Relaxed structures from a DFT study of these cases:
- a Si dangling bond (backed by two Si and one O) with added O near the interface of HfO2/SiO2 on Si(001)
- a Si dangling bond (backed by two Si and one O) near the interface of HfO2/SiO2 on Si(001)

They can include metastable forms and reference structures, such as a clean host or a free molecule. Learned potentials proposed many of the starting structures, and made any amorphous part.

A periodic cell (H3Hf33O131Si122, charge -1), relaxed in r2SCAN:
289
Lattice="10.8885 0 0 0 10.8885 0 1.0762 -0.3654 37.9438" pbc="T T T"
O 2.859 2.729 0.118
O 8.321 8.112 0.17
Si 9.465 9.268 0.249
Si 4.038 3.854 0.275
Si 1.597 1.734 0.407
Si 2.007 7.048 0.363
Si 4.106 9.385 0.405
Si 7.203 6.973 0.482
Si 7.514 1.797 0.557
Si 9.185 3.577 0.591
Si 0.245 8.147 1.528
Si 2.829 0.05 1.6
Si 5.678 2.779 1.641
Si 8.488 0.019 1.702
Si 3.032 5.462 1.707
Si 5.636 8.195 1.73
Si 0.106 2.765 1.841
Si 8.31 5.385 1.781
Si 4.274 1.377 2.965
Si 9.786 6.794 2.984
Si 1.532 9.53 2.988
Si 7.037 9.573 3.036
Si 6.93 4.104 3.147
Si 1.564 4.157 3.06
Si 4.346 6.803 3.118
Si 9.787 1.294 3.183
Si 5.631 0.026 4.373
Si 2.931 2.737 4.367
Si 8.352 2.706 4.431
Si 0.215 5.49 4.427
Si 2.914 8.188 4.377
Si 8.406 8.165 4.359
Si 5.648 5.465 4.525
Si 0.259 10.836 4.485
Si 1.61 1.37 5.782
Si 6.982 1.363 5.772
Si 4.253 4.079 5.795
Si 9.736 4.093 5.767
Si 1.566 6.843 5.772
Si 7.06 6.836 5.798
Si 4.287 9.542 5.756
Si 9.736 9.497 5.788
Si 8.361 -0.004 7.107
Si 0.217 2.729 7.125
Si 5.638 2.727 7.134
Si 2.906 5.468 7.125
Si 5.661 8.19 7.133
Si 2.954 0.015 7.157
Si 8.396 5.45 7.159
Si 0.206 8.156 7.157
Si 4.317 1.376 8.525
Si 9.717 1.361 8.467
Si 1.565 4.111 8.492
Si 7.001 4.082 8.493
Si 4.287 6.806 8.482
Si 9.745 6.808 8.539
Si 1.57 9.524 8.496
Si 7.027 9.547 8.502
Si 11.056 -0.021 9.821
Si 8.352 2.707 9.849
Si 2.959 2.779 9.843
Si 5.639 5.444 9.848
Si 5.694 0.021 9.876
Si 11.101 5.441 9.887
Si 2.947 8.172 9.859
Si 8.366 8.183 9.88
Si 1.559 1.373 11.074
Si 9.688 4.08 11.198
Si 1.584 6.815 11.231
Si 6.973 6.816 11.206
Si 4.35 9.528 11.205
Si 7.033 1.359 11.29
Si 4.32 4.108 11.277
Si 9.711 9.545 11.27
Si 2.955 0.071 12.412
Si 11.078 2.66 12.441
Si 8.332 5.474 12.548
Si 2.956 5.492 12.62
Si 5.674 8.169 12.642
Si 11.091 8.166 12.583
Si 8.339 -0.027 12.712
Si 5.685 2.729 12.664
Si 1.51 4.049 13.744
Si 1.66 9.583 13.761
Si 4.279 1.305 13.929
Si 9.8 1.345 13.947
Si 9.72 6.793 13.912
Si 7.04 4.13 14.019
Si 4.24 6.901 14.061
Si 7.006 9.479 14.158
Si 2.624 2.515 15.062
Si 0.565 0.175 15.178
Si 8.791 3.038 15.201
Si 11.022 5.302 15.151
Si 3.267 8.746 15.242
Si 5.083 10.382 15.229
Si 5.864 5.762 15.301
Si 8.257 7.837 15.446
O 1.586 1.373 15.62
O 9.892 4.149 15.703
O 7.056 6.777 15.767
O 0.996 6.149 16.132
O 3.084 3.307 16.407
O 8.189 2.249 16.509
H 5.361 -0.062 16.627
O 11.203 10.238 16.579
O 5.146 5.374 16.713
O 2.547 8.718 16.738
O 8.925 8.094 16.939
Si 1.287 9.349 17.552
Si 2.595 3.39 17.942
Si 7.88 2.724 18.019
O 6.483 3.543 17.974
O 1.065 3.935 18.103
Si 5.314 4.647 18.129
O 9.947 5.901 18.074
Si 9.801 7.502 18.18
O 11.222 8.263 18.278
O 2.703 1.904 18.569
O 9.243 3.447 18.551
O 3.826 4.219 18.641
Si 10.514 4.494 18.641
O 1.94 10.265 18.729
O 7.484 1.469 18.941
O 5.929 5.598 19.299
Si 2.07 0.779 19.514
O 9 7.784 19.623
O 0.575 1.32 19.896
O 6.68 10.075 19.986
Si 7.548 0.55 20.246
O 10.757 4.735 20.228
O 9.14 0.263 20.47
Si 6.38 5.196 20.799
O 2.933 0.606 20.875
Si 10.405 1.054 21.055
O 7.826 4.549 21.09
Si 9.193 8.006 21.211
Hf 6.001 8.8 21.296
O 5.281 4.162 21.441
O 6.368 6.664 21.52
O 7.074 1.228 21.632
O 10.346 8.971 21.624
O 3.252 5.773 21.669
Hf 9.726 4.483 21.803
O 10.033 2.428 21.916
O 4.149 8.247 21.909
O 9.322 6.592 22.073
O 7.846 8.57 22.055
O 2.837 3.163 22.174
Si 3.885 4.377 22.19
O 1.547 7.712 22.157
O 11.076 0.303 22.334
Si 3.009 7.197 22.375
O 5.407 10.279 22.568
Hf 3.134 1.05 22.775
Hf 0.692 9.252 23.127
O 11.288 4.831 23.151
Hf 7.582 6.639 23.32
O 2.59 9.972 23.294
Hf 6.576 0.863 23.515
O 4.896 1.964 23.573
O 1.591 1.832 23.749
O 6.466 5.013 23.825
Hf 10.434 1.56 23.946
O 3.84 4.608 23.853
O 8.405 1.993 24.007
O 8.856 4.88 23.96
O 3.34 7.213 24.053
O 5.88 7.618 24.05
Hf 4.444 9.2 24.113
Hf 1.843 3.845 24.171
Hf 10.426 6.047 24.727
O 11.459 7.844 24.666
O 10.629 10.62 24.73
O 8.723 7.464 24.784
O 6.221 10.16 24.884
Hf 7.505 3.618 25.009
Hf 5.038 5.933 24.984
O 3.717 0.351 25.066
O 10.992 3.088 25.26
O 6.574 1.682 25.539
O 1.374 5.494 25.471
Hf 4.537 2.211 25.707
O 2.714 3.027 25.903
O 5.587 4.022 25.94
Hf 2.155 7.331 26.005
O 3.714 8.786 26.025
O 6.695 6.287 26.331
O 3.757 6.034 26.51
O 8.602 9.781 26.519
O 9.783 6.008 26.607
Hf 6.821 -0.228 26.742
O 1.453 0.788 26.849
Hf 8.295 7.596 26.774
Hf 10.522 10.434 26.78
O 7.992 3.768 26.907
O 1.279 9.134 26.867
Hf 3.022 10.488 26.897
O 9.921 1.464 27.034
Hf 0.936 2.728 27.149
O 4.686 0.912 27.354
O 6.486 8.838 27.553
Hf 6.505 4.926 27.89
O 9.97 7.956 28.017
O 1.942 6.917 28.07
O 7.261 1.145 28.186
O 10.386 3.925 28.201
O 2.232 3.806 28.319
Hf 8.872 2.507 28.373
O 4.897 3.689 28.466
Hf 3.376 5.484 28.49
O 8.02 6.18 28.55
Hf 9.951 5.867 28.743
O 5.219 6.406 28.848
O 2.771 9.73 28.865
O 10.616 10.345 28.87
Hf 0.831 8.524 28.971
Hf 5.59 1.89 29.197
O 0.919 1.879 29.348
O 7.293 3.477 29.402
Hf 5.758 8.346 29.381
O 5.403 10.503 29.663
O 3.72 1.52 29.895
O 11.064 6.948 30.109
Hf 2.351 2.983 30.195
O 9.272 1.889 30.27
O 2.897 5.127 30.379
O 7.373 8.218 30.361
Hf 3.598 10.376 30.519
Hf 10.893 0.501 30.578
O 9.531 4.672 30.739
O 4.4 8.485 30.887
O 0.918 9.372 30.881
O 5.845 2.509 31.235
Hf 7.922 3.252 31.389
O 1.937 0.866 31.602
O 1.049 3.697 31.652
Si 7.704 8.414 31.93
Si 10.57 4.512 31.956
O 3.498 3.391 32.066
O 7.065 4.937 32.068
Hf 11.158 7.877 32.131
O 9.165 7.852 32.19
O 9.875 0.1 32.271
O 2.388 7.222 32.253
O 7.456 9.961 32.306
Si 4.825 2.606 32.509
Hf 2.507 5.193 32.455
O 7.803 1.715 32.623
O 11.228 5.824 32.618
O 6.497 7.598 32.75
O 3.201 9.845 32.698
Si 8.403 0.255 32.916
O 4.25 1.123 32.879
O 4.719 5.953 32.938
Si 2.736 0.483 32.99
Hf 4.048 7.961 32.952
O 9.754 3.6 33.061
Si 6.369 5.946 33.086
O 5.435 3.32 33.842
O 11.185 8.728 33.922
O 1.914 0.784 34.311
O 2.432 5.207 34.416
O 8.255 0.072 34.539
O 7.178 5.841 34.498
Si 9.974 3.445 34.723
O 3.407 7.625 34.809
O 11.5 2.889 35.059
O 8.777 2.516 35.247
O 9.248 7.471 35.228
O 3.478 2.544 35.317
O 9.629 4.92 35.275
Si 1.947 1.962 35.438
Si 5.105 2.801 35.371
Si 2.434 6.46 35.436
Si 10.745 8.145 35.354
O 6.19 1.571 35.512
Si 8.476 6.066 35.467
Si 7.803 1.246 35.554
O 11.813 6.986 35.716
O 5.435 3.809 36.61
O 10.799 9.228 36.592
O 1.856 1.272 36.9
O 2.86 5.891 36.898
O 7.853 6 36.963
O 8.152 0.784 37.05
H 5.83 9.591 37.136
H 10.743 3.63 37.202
O 4.102 7.884 37.865

A periodic cell (H3Hf33O131Si122, net moment 1 μB), relaxed in r2SCAN:
289
Lattice="10.8885 0 0 0 10.8885 0 1.0762 -0.3654 37.9438" pbc="T T T"
O 2.856 2.731 0.135
O 8.318 8.114 0.187
Si 9.464 9.268 0.245
Si 4.037 3.855 0.271
Si 1.593 1.734 0.403
Si 2.006 7.045 0.356
Si 4.104 9.387 0.4
Si 7.514 1.797 0.549
Si 7.201 6.971 0.478
Si 9.185 3.578 0.587
Si 0.244 8.146 1.524
Si 2.827 0.051 1.597
Si 5.678 2.779 1.637
Si 8.487 0.02 1.698
Si 3.031 5.463 1.705
Si 5.634 8.195 1.726
Si 0.103 2.765 1.84
Si 8.309 5.383 1.779
Si 4.273 1.377 2.958
Si 9.786 6.793 2.978
Si 1.53 9.529 2.982
Si 7.036 9.572 3.028
Si 6.929 4.102 3.143
Si 1.563 4.158 3.054
Si 4.344 6.804 3.113
Si 9.784 1.294 3.18
Si 5.63 0.025 4.367
Si 2.93 2.736 4.36
Si 8.35 2.705 4.428
Si 0.214 5.489 4.424
Si 2.912 8.187 4.372
Si 8.404 8.165 4.352
Si 5.646 5.465 4.52
Si 0.257 10.834 4.479
Si 4.286 9.541 5.748
Si 1.608 1.37 5.774
Si 6.98 1.36 5.767
Si 4.251 4.078 5.787
Si 9.735 4.091 5.761
Si 1.567 6.843 5.768
Si 7.059 6.835 5.789
Si 9.734 9.494 5.78
Si 2.952 0.015 7.149
Si 8.359 -0.008 7.101
Si 0.214 2.726 7.12
Si 5.634 2.725 7.127
Si 2.907 5.467 7.122
Si 5.661 8.188 7.126
Si 8.393 5.448 7.152
Si 0.204 8.156 7.153
Si 4.314 1.374 8.516
Si 9.714 1.357 8.46
Si 1.562 4.11 8.484
Si 6.997 4.079 8.484
Si 4.29 6.807 8.477
Si 9.743 6.805 8.529
Si 1.571 9.525 8.487
Si 7.024 9.544 8.495
Si 11.054 -0.022 9.819
Si 8.342 2.698 9.84
Si 2.956 2.779 9.836
Si 5.643 5.442 9.848
Si 2.948 8.175 9.85
Si 5.689 0.018 9.871
Si 11.098 5.439 9.881
Si 8.366 8.176 9.875
Si 1.565 1.368 11.068
Si 9.68 4.073 11.18
Si 1.585 6.816 11.214
Si 6.975 6.816 11.208
Si 4.349 9.524 11.199
Si 7.025 1.354 11.285
Si 4.319 4.102 11.27
Si 9.706 9.54 11.261
Si 2.954 0.069 12.416
Si 11.057 2.647 12.435
Si 8.326 5.449 12.559
Si 2.965 5.511 12.611
Si 5.671 8.165 12.643
Si 11.107 8.171 12.578
Si 8.334 -0.036 12.702
Si 5.68 2.727 12.665
Si 1.528 4.033 13.691
Si 1.662 9.585 13.769
Si 4.274 1.306 13.926
Si 9.791 1.326 13.942
Si 9.713 6.808 13.884
Si 7.024 4.119 14.034
Si 4.24 6.906 14.069
Si 7.005 9.474 14.145
Si 2.61 2.521 15.084
Si 11.006 5.257 15.132
Si 0.556 0.169 15.188
Si 8.768 3.002 15.203
Si 5.087 10.387 15.242
Si 5.852 5.759 15.319
Si 3.265 8.749 15.255
Si 8.26 7.827 15.471
O 1.563 1.385 15.615
O 9.89 4.127 15.659
O 7.064 6.762 15.76
O 1.041 6.123 16.032
O 3.064 3.327 16.41
O 8.207 2.22 16.521
H 5.383 -0.057 16.635
O 11.202 10.237 16.585
O 5.122 5.403 16.727
O 2.539 8.715 16.74
O 8.934 8.089 16.944
Si 1.289 9.356 17.57
O 6.49 3.56 17.903
Si 7.875 2.728 18.025
Si 2.592 3.392 17.961
O 9.982 5.901 18.033
O 1.065 3.953 18.101
Si 5.318 4.651 18.134
Si 9.803 7.497 18.201
O 11.228 8.253 18.269
O 9.241 3.461 18.532
O 2.693 1.898 18.559
O 3.834 4.21 18.643
Si 10.513 4.5 18.662
O 1.942 10.272 18.735
O 7.451 1.501 18.962
O 5.946 5.584 19.301
Si 2.071 0.785 19.533
O 9.001 7.765 19.626
O 0.578 1.327 19.904
O 6.676 10.082 19.986
O 10.745 4.753 20.235
Si 7.542 0.557 20.257
O 9.14 0.28 20.44
Si 6.387 5.2 20.814
O 2.942 0.612 20.881
Si 10.398 1.06 21.059
O 7.832 4.545 21.086
Si 9.196 8.008 21.22
Hf 6.001 8.814 21.314
O 5.284 4.167 21.445
O 6.38 6.674 21.515
O 7.084 1.224 21.648
O 10.361 8.972 21.596
O 3.256 5.775 21.668
Hf 9.723 4.485 21.829
O 10.03 2.436 21.914
O 4.148 8.249 21.893
O 9.321 6.598 22.077
O 7.856 8.584 22.056
O 2.846 3.163 22.177
Si 3.889 4.382 22.198
O 1.549 7.713 22.154
O 11.053 0.301 22.337
Si 3.013 7.201 22.374
O 5.397 10.292 22.577
Hf 3.145 1.053 22.793
Hf 0.692 9.251 23.125
O 11.293 4.835 23.153
Hf 7.584 6.653 23.333
O 2.585 9.973 23.291
Hf 6.579 0.866 23.535
O 4.903 1.975 23.585
O 1.589 1.832 23.743
O 6.47 5.025 23.823
O 3.841 4.617 23.856
Hf 10.434 1.558 23.958
O 8.406 1.999 24.011
O 8.859 4.884 23.956
O 5.881 7.631 24.044
O 3.345 7.222 24.05
Hf 4.439 9.209 24.124
Hf 1.845 3.846 24.177
Hf 10.43 6.049 24.737
O 11.462 7.844 24.663
O 10.631 10.617 24.733
O 8.729 7.469 24.791
O 6.22 10.163 24.892
Hf 7.504 3.624 25.014
Hf 5.04 5.941 24.986
O 3.716 0.354 25.06
O 10.995 3.091 25.262
O 6.579 1.686 25.549
O 1.378 5.496 25.474
Hf 4.541 2.216 25.721
O 2.715 3.027 25.904
O 5.588 4.027 25.935
Hf 2.156 7.333 26.009
O 3.715 8.789 26.029
O 6.698 6.287 26.328
O 3.759 6.039 26.511
O 8.602 9.783 26.524
O 9.785 6.007 26.612
Hf 6.819 -0.23 26.754
O 1.453 0.79 26.85
Hf 8.296 7.6 26.784
Hf 10.521 10.434 26.786
O 7.994 3.77 26.909
O 1.279 9.134 26.869
Hf 3.019 10.489 26.902
O 9.921 1.466 27.034
Hf 0.935 2.729 27.155
O 4.688 0.906 27.355
O 6.491 8.831 27.557
Hf 6.506 4.928 27.892
O 9.971 7.957 28.021
O 1.942 6.917 28.072
O 7.263 1.144 28.193
O 10.386 3.925 28.205
O 2.235 3.804 28.32
Hf 8.873 2.507 28.377
O 4.9 3.681 28.457
Hf 3.375 5.484 28.491
O 8.019 6.182 28.552
Hf 9.951 5.866 28.749
O 5.219 6.402 28.85
O 2.77 9.731 28.865
O 10.617 10.346 28.872
Hf 0.832 8.524 28.974
Hf 5.592 1.889 29.201
O 0.92 1.878 29.349
O 7.293 3.479 29.404
Hf 5.76 8.341 29.386
O 5.403 10.497 29.662
O 3.722 1.518 29.898
O 11.065 6.948 30.113
Hf 2.352 2.981 30.198
O 9.272 1.89 30.273
O 2.9 5.124 30.381
O 7.375 8.214 30.366
Hf 3.599 10.373 30.519
Hf 10.894 0.501 30.581
O 9.531 4.673 30.742
O 4.399 8.482 30.89
O 0.92 9.372 30.883
O 5.847 2.507 31.238
Hf 7.923 3.252 31.391
O 1.938 0.867 31.605
O 1.05 3.698 31.654
Si 7.704 8.414 31.935
Si 10.571 4.513 31.958
O 3.498 3.39 32.069
O 7.066 4.935 32.072
Hf 11.158 7.876 32.131
O 9.166 7.853 32.199
O 9.876 0.099 32.274
O 2.388 7.221 32.256
O 7.454 9.961 32.309
Si 4.825 2.605 32.51
Hf 2.508 5.194 32.454
O 7.805 1.717 32.63
O 11.229 5.824 32.622
O 3.203 9.845 32.701
O 6.496 7.598 32.755
Si 8.403 0.254 32.916
O 4.251 1.125 32.887
O 4.718 5.952 32.941
Si 2.738 0.482 32.991
Hf 4.049 7.961 32.953
O 9.755 3.6 33.064
Si 6.368 5.945 33.087
O 5.435 3.32 33.845
O 11.191 8.724 33.926
O 1.915 0.784 34.313
O 2.429 5.203 34.418
O 8.257 0.07 34.541
O 7.178 5.84 34.502
Si 9.974 3.444 34.723
O 3.408 7.623 34.814
O 11.5 2.89 35.068
O 9.249 7.47 35.238
O 3.479 2.543 35.329
O 8.781 2.516 35.257
O 9.63 4.918 35.281
Si 1.947 1.962 35.436
Si 5.106 2.8 35.369
Si 2.434 6.458 35.433
Si 10.748 8.141 35.353
O 6.191 1.572 35.519
Si 8.476 6.063 35.464
Si 7.804 1.245 35.551
O 11.816 6.986 35.731
O 5.434 3.807 36.613
O 10.797 9.227 36.595
O 1.853 1.272 36.902
O 2.862 5.886 36.898
O 7.853 5.997 36.965
O 8.15 0.78 37.051
H 5.828 9.596 37.134
H 10.753 3.638 37.205
O 4.098 7.885 37.87

A periodic cell (H3Hf33O131Si122, charge +1), relaxed in r2SCAN:
289
Lattice="10.8885 0 0 0 10.8885 0 1.0762 -0.3654 37.9438" pbc="T T T"
O 2.855 2.736 0.157
O 8.319 8.118 0.209
Si 9.466 9.269 0.234
Si 4.037 3.858 0.26
Si 2.009 7.045 0.341
Si 1.591 1.736 0.394
Si 4.109 9.39 0.389
Si 7.517 1.798 0.534
Si 7.203 6.969 0.469
Si 9.19 3.582 0.577
Si 0.248 8.145 1.523
Si 2.83 0.051 1.593
Si 5.681 2.78 1.634
Si 8.488 0.023 1.695
Si 3.031 5.464 1.704
Si 5.635 8.196 1.724
Si 0.1 2.765 1.84
Si 8.313 5.382 1.779
Si 4.274 1.377 2.949
Si 1.564 4.157 3.047
Si 9.789 6.793 2.971
Si 1.532 9.53 2.975
Si 7.038 9.573 3.02
Si 6.93 4.102 3.139
Si 4.343 6.805 3.106
Si 9.783 1.295 3.176
Si 5.631 0.026 4.365
Si 2.931 2.734 4.36
Si 8.35 2.706 4.431
Si 0.214 5.487 4.424
Si 2.912 8.189 4.373
Si 8.405 8.164 4.351
Si 5.644 5.465 4.518
Si 0.257 10.833 4.478
Si 4.287 9.542 5.741
Si 1.607 1.369 5.769
Si 6.979 1.358 5.764
Si 4.251 4.077 5.783
Si 9.736 4.091 5.759
Si 1.567 6.841 5.763
Si 7.059 6.833 5.783
Si 9.735 9.492 5.776
Si 2.952 0.013 7.149
Si 8.358 -0.011 7.103
Si 0.215 2.724 7.124
Si 5.634 2.723 7.13
Si 2.908 5.465 7.125
Si 5.661 8.187 7.127
Si 8.391 5.447 7.154
Si 0.203 8.155 7.154
Si 4.313 1.371 8.514
Si 9.712 1.355 8.457
Si 1.562 4.108 8.483
Si 6.996 4.077 8.481
Si 4.291 6.806 8.474
Si 9.741 6.805 8.527
Si 1.572 9.524 8.484
Si 7.021 9.542 8.493
Si 11.053 -0.023 9.823
Si 8.338 2.694 9.844
Si 2.955 2.777 9.843
Si 5.686 0.015 9.878
Si 5.644 5.44 9.855
Si 11.096 5.437 9.885
Si 2.947 8.173 9.853
Si 8.364 8.173 9.881
Si 1.568 1.361 11.068
Si 9.677 4.071 11.177
Si 1.585 6.815 11.211
Si 6.973 6.816 11.21
Si 4.348 9.518 11.199
Si 7.022 1.351 11.287
Si 4.319 4.098 11.271
Si 9.703 9.539 11.26
Si 2.951 0.064 12.43
Si 11.055 2.642 12.445
Si 8.324 5.442 12.573
Si 2.963 5.511 12.617
Si 11.106 8.168 12.584
Si 8.332 -0.039 12.708
Si 5.679 2.726 12.676
Si 5.668 8.16 12.655
Si 1.529 4.031 13.683
Si 1.66 9.578 13.776
Si 4.273 1.302 13.931
Si 9.79 1.319 13.944
Si 9.711 6.806 13.88
Si 7.021 4.114 14.045
Si 4.234 6.904 14.075
Si 7.003 9.471 14.146
Si 2.603 2.525 15.099
Si 11.013 5.256 15.144
Si 0.552 0.162 15.202
Si 8.77 2.994 15.22
Si 5.845 5.756 15.336
Si 3.259 8.744 15.272
Si 5.089 10.387 15.257
Si 8.265 7.82 15.488
O 1.555 1.385 15.606
O 9.896 4.123 15.645
O 7.066 6.757 15.749
O 1.066 6.136 16.004
O 3.056 3.333 16.414
O 8.215 2.208 16.53
H 5.396 -0.055 16.644
O 11.202 10.229 16.59
O 5.109 5.417 16.736
O 2.537 8.713 16.75
O 8.938 8.085 16.949
Si 1.288 9.354 17.591
O 6.495 3.573 17.862
Si 7.87 2.731 18.034
Si 2.589 3.392 17.975
O 9.991 5.898 18.016
O 1.063 3.957 18.098
Si 5.321 4.652 18.143
Si 9.803 7.489 18.217
O 11.227 8.247 18.273
O 9.24 3.465 18.524
O 2.69 1.893 18.552
O 3.837 4.205 18.645
Si 10.512 4.501 18.674
O 1.943 10.275 18.739
O 7.423 1.518 18.972
O 5.957 5.578 19.301
Si 2.073 0.788 19.547
O 8.995 7.754 19.628
O 0.58 1.331 19.906
O 6.673 10.084 19.983
O 10.743 4.762 20.238
Si 7.536 0.559 20.261
O 9.139 0.293 20.416
Si 6.392 5.202 20.822
O 2.948 0.613 20.884
Si 10.393 1.064 21.058
O 7.836 4.542 21.081
Si 9.195 8.01 21.224
Hf 5.999 8.82 21.323
O 5.286 4.17 21.443
O 6.387 6.679 21.512
O 10.368 8.973 21.576
O 7.089 1.22 21.655
O 3.257 5.775 21.664
Hf 9.72 4.487 21.842
O 10.027 2.441 21.909
O 4.147 8.249 21.881
O 9.32 6.601 22.079
O 1.549 7.713 22.148
O 7.859 8.592 22.058
O 2.85 3.162 22.177
Si 3.89 4.383 22.2
O 11.038 0.299 22.335
Si 3.013 7.202 22.369
O 5.389 10.3 22.58
Hf 3.151 1.055 22.803
Hf 0.691 9.25 23.12
O 11.295 4.839 23.152
Hf 7.585 6.661 23.339
O 2.581 9.973 23.288
Hf 6.579 0.867 23.544
O 4.907 1.981 23.59
O 1.586 1.831 23.739
O 6.472 5.03 23.82
O 3.84 4.62 23.856
Hf 10.432 1.556 23.96
O 8.406 2.002 24.011
O 8.861 4.885 23.952
O 3.345 7.226 24.046
O 5.88 7.638 24.038
Hf 4.434 9.212 24.126
Hf 1.845 3.846 24.177
Hf 10.431 6.05 24.739
O 11.463 7.844 24.657
O 10.632 10.616 24.731
O 8.733 7.472 24.792
O 6.217 10.164 24.894
Hf 7.503 3.626 25.013
Hf 5.04 5.944 24.983
O 3.714 0.357 25.055
O 10.995 3.093 25.259
O 1.379 5.497 25.474
O 6.58 1.687 25.553
Hf 4.543 2.22 25.726
O 2.715 3.027 25.902
O 5.588 4.031 25.931
Hf 2.155 7.335 26.006
O 3.714 8.791 26.029
O 6.699 6.288 26.324
O 3.76 6.041 26.508
O 8.601 9.783 26.523
O 9.785 6.006 26.612
Hf 6.817 -0.233 26.757
O 1.45 0.791 26.848
Hf 8.295 7.601 26.785
Hf 10.519 10.435 26.783
O 7.993 3.77 26.908
O 1.276 9.134 26.866
Hf 3.016 10.491 26.9
O 9.919 1.467 27.029
Hf 0.933 2.73 27.152
O 4.685 0.904 27.354
O 6.494 8.826 27.557
Hf 6.504 4.928 27.889
O 9.969 7.955 28.022
O 1.939 6.916 28.069
O 7.262 1.141 28.195
O 10.384 3.924 28.206
O 2.234 3.803 28.319
Hf 8.87 2.506 28.373
O 4.898 3.676 28.449
Hf 3.372 5.484 28.486
O 8.018 6.182 28.551
Hf 9.949 5.866 28.746
O 5.217 6.398 28.848
O 2.767 9.73 28.86
O 10.615 10.346 28.87
Hf 0.83 8.524 28.969
Hf 5.59 1.888 29.197
O 0.919 1.877 29.349
O 7.29 3.478 29.403
Hf 5.761 8.337 29.383
O 5.399 10.49 29.656
O 3.723 1.515 29.901
O 11.062 6.949 30.115
Hf 2.352 2.979 30.195
O 9.269 1.889 30.273
O 2.9 5.125 30.378
O 7.375 8.213 30.367
Hf 3.596 10.369 30.513
Hf 10.892 0.501 30.577
O 9.528 4.671 30.745
O 4.398 8.478 30.89
O 0.923 9.373 30.88
O 5.848 2.503 31.238
Hf 7.921 3.25 31.385
O 1.937 0.868 31.607
O 1.051 3.7 31.652
Si 7.703 8.416 31.934
Si 10.572 4.513 31.957
O 3.499 3.391 32.068
O 7.067 4.933 32.075
Hf 11.156 7.875 32.119
O 9.164 7.857 32.207
O 9.876 0.097 32.274
O 2.387 7.223 32.257
O 7.451 9.964 32.308
Hf 2.508 5.195 32.444
Si 4.825 2.605 32.505
O 7.807 1.721 32.639
O 11.228 5.825 32.622
O 3.207 9.846 32.701
O 6.496 7.599 32.756
Si 8.403 0.255 32.912
O 4.251 1.13 32.9
O 4.717 5.952 32.942
Hf 4.051 7.963 32.944
Si 2.739 0.482 32.989
O 9.761 3.599 33.069
Si 6.367 5.946 33.083
O 5.434 3.323 33.842
O 11.198 8.72 33.924
O 1.918 0.782 34.315
O 2.425 5.199 34.416
O 8.259 0.067 34.541
O 7.177 5.841 34.502
Si 9.977 3.445 34.72
O 3.411 7.624 34.817
O 11.501 2.891 35.078
O 9.253 7.47 35.249
O 3.481 2.542 35.344
O 8.789 2.515 35.269
O 9.631 4.916 35.289
Si 10.753 8.137 35.345
Si 1.948 1.963 35.43
Si 5.107 2.8 35.359
Si 2.436 6.458 35.421
Si 7.807 1.246 35.541
O 6.194 1.577 35.525
Si 8.478 6.062 35.455
O 11.821 6.989 35.745
O 5.432 3.807 36.612
O 10.796 9.227 36.593
O 1.852 1.275 36.904
O 2.867 5.883 36.893
O 8.146 0.776 37.049
O 7.856 5.997 36.964
H 5.835 9.597 37.126
H 10.772 3.659 37.207
O 4.103 7.887 37.876
